Simulation summary

[DFT-r2SCAN] Hf5N5O2 [C2/m, no. 12], ε_[010] = -1.5%, uniaxial: electronic density of states near the Fermi level (within about 0.4 eV) = 0.093 states/eV per atom, stress along the uniaxial loading direction (positive for tension) = -8.257 GPa
[DFT-PBEsol] C14 YOs2 [P6_3/mmc, no. 194]: electronic density of states near the Fermi level (within about 0.4 eV) = 0.924 states/eV per atom
[PW91] Hf4AlN3 [P6_3/mmc, no. 194]: electronic density of states near the Fermi level (within about 0.4 eV) = 0.237 states/eV per atom
[r2SCAN+rVV10] CrHf4NbN6 [P-3m1, no. 164]: electronic density of states near the Fermi level (within about 0.4 eV) = 0.292 states/eV per atom, spin polarization around the Fermi energy = -4.99 %, maximum atom-resolved spin moment = 2.167 μB
[DFT-PBEsol] W5Ge3Si7 [Fmm2, no. 42], (001)-plane biaxial strain: +1.5%: electronic density of states near the Fermi level (within about 0.4 eV) = 0.170 states/eV per atom
[WC] TaMo5N6 [C2/m, no. 12], pressurized to 6 GPa: electronic density of states near the Fermi level (within about 0.4 eV) = 0.425 states/eV per atom
[DFT-PBE] orthorhombic perovskite SRO, (100)-plane biaxial strain: -1.2%: electronic density of states near the Fermi level (within about 0.4 eV) = 0.833 states/eV per atom
[LAK] CaLi9Co2 [P6/mmm, no. 191]: electronic density of states near the Fermi level (within about 0.4 eV) = 0.464 states/eV per atom, spin polarization around the Fermi energy = -30.96 %, maximum atom-resolved spin moment = 1.941 μB